DFT results

ordered Ge0.3Si0.7 (Cm), neutral Cu_i center, 30-atom cell, Si-rich; PBE (remark: doubtful: it includes the strain energy of another functional's geometry); defect formation enthalpy ΔH_f: 1.59 eV
InI (Cmcm), (001) surface plane, 4.7 Å film; HSE06@PBE; calculated E_g^dir: 2.578 eV
ordered Ge0.875Si0.125 (R3m); LDA; calculated E_LUMO − E_HOMO: 0.176 eV
ordered Mg0.25Cd0.25Zn0.5S (P3m1), neutral Zn_Cd center, 32-atom cell, from the pure elements; PBEsol (remark: doubtful: it includes the strain energy of another functional's geometry); defect formation enthalpy ΔH_f: -0.27 eV
ordered YSc1.5In0.5N3 (C2/m); PBEsol; E_f: -1.60 eV per atom
CsCl-type IrGa (Pm-3m), neutral C_i center, 32-atom cell; PBEsol; calculated E_LUMO − E_HOMO: 0.000 eV
WSiC2 (P63mc), (11-20) surface plane, 6.2 Å film; PBE; workfunction: 4.85 eV
NbSSe, Bi_Nb center in a sheet, 8.33% Bi; PBEsol (remark: doubtful); workfunction: 5.85 eV
CaMgGe2Si2 (R3m), Bi_Ge center (site 2 of 2), 1 in 8; PBEsol; length of lattice vector a: 3.861 Å; cell length c: 30.26 Å; average distance from the dopant site to its 3 nearest neighbors: 2.727 Å; change in average atomic volume: 3.570 %
Ge5C3 (P-43m), neutral V_C center, 32-atom cell; WC; calculated E_LUMO − E_HOMO: 0.031 eV
CsYAg8 (C2/m), (010) surface plane, 7.1 Å film; PBE; density of states within about 0.2 eV of the Fermi energy: 0.432 states/eV per atom
Hf2MnCo (P4/mmm), (110) surface plane, 8.8 Å film; PBE (remark: doubtful); workfunction: 4.26 eV
ordered GeS0.5Se0.25Te0.25 (Cm), (010) surface plane, 7.9 Å film; PBEsol; specific surface energy: 0.29 J m⁻²
ordered Ge0.5Si0.5O2 (P21), (001) surface plane, 21.4 Å film; PBE; conduction band minimum below the vacuum level: 5.50 eV
Fe2PtPd (I4/mmm), (100) surface plane, 7.6 Å film; PET-OMat-S (machine-learned potential); specific surface energy: 2.01 J m⁻²
MgO, (001) film, about 8 Å thick, with Zn for the outermost Mg; LDA; ionisation energy: 5.25 eV